Calculations on Mn6RuPtN2 (P4/mmm) (biaxial ε∥ = +0.75%, (001) plane) with DFT (PBEsol) (remark: doubtful) yield a density of states within about 0.2 eV of the Fermi level of 0.841 states/eV per atom, a spin polarisation near the Fermi level of 24.09 %, a largest spin moment on one atom of 3.084 μB, an energy relative to the unstrained cell of 0.857 meV/atom and a mean in-plane stress, positive in tension of 2.430 GPa.
With DFT (PBEsol), we obtain for ordered Ge0.5Si0.5O2 (P2) a static dielectric constant of 6.
Calculations on ThOs2Si2 (I4/mmm) with SevenNet-0 (machine-learned potential) (remark: without LO-TO splitting) yield a highest zone-center phonon of 342 cm-1.
With SevenNet-l3i5 (machine-learned potential), we obtain for CSi11 (P3m1) a volume of 19 Å³/atom.
Calculations on trimagnesium diarsenide (Pn-3m) with DFT (PBEsol) (remark: without LO-TO splitting) yield a highest zone-center phonon of 355 cm-1.
With DFT (PBEsol), we obtain for lithium aluminum diselenide (R3m) a volume of 23 Å³/atom.
Calculations on magnesium chromite (I41/amd) (biaxial ε∥ = +3%, (001) plane) with DFT (r2SCAN) yield a strain normal to the (001) plane of -4.254 %.
Calculations on MgCdZn2S4 (Amm2) (+3.6% biaxial strain in the (010) plane, other dimensions held) with PET-OMat-S (machine-learned potential) yield an energy relative to the unstrained cell of 23.96 meV/atom and a mean in-plane stress, positive in tension of 4.418 GPa.